DFT results

Formula  Space group  Case  Theory  Remark  me* [m₀]
Al5As4Sb  Imm2  -  PBEsol  -  0.32
Xe  P6₃/mmc  at 4 GPa  HSE06+D3  -  0.30
GeH₃BCl₅PPb  P2₁/m  at 1 GPa  LDA  -  1.00
Ba2Bi2O5  P21/c  at 1.5 GPa  r²SCAN  -  0.56
Ga₇AlTeSe₇  P3m1  -  r2SCAN+D3(BJ)  doubtful  0.17
SnPtS₃Se  Pm  -  vdW-DF-cx  -  0.51
MgCdZn3Se5  Imm2  -  TASK  -  0.19
nitronium nitrate (N₂O₅)  -  -  r2SCAN+D4  -  7.23
CsPF₄  C2  -  LDA  -  1.43
LuInSe₂  R3m  -  vdW-DF  -  0.42
Mg2CdS2Te  Cmc21  +4.5% biaxial strain in the (001) plane  r²SCAN  -  0.22
Cu₄InGaAl₂S₈  Amm2  -  r²SCAN  -  0.22
C₁₀H₂₂MgN₄O₁₆P₄  P1̄  -  rVV10  doubtful  4.97
C₁₂H₈AgN₅O₃  C2  -  r2SCAN+D3(BJ)  -  2.52
Cs2AuBi  Cmcm  -1.5% biaxial strain in the (100) plane  PBEsol  doubtful  0.68
Pb2BiTaO6  Pmm2  -  SCAN+rVV10  -  0.55